Computed values

crystal; space group; theory; remark; surface energy per unit area [J m-2]
Ca2BiNbO6(011) slab; P21/c, monoclinic; DFT (r2SCAN); perhaps lowered by a distortion; 0.66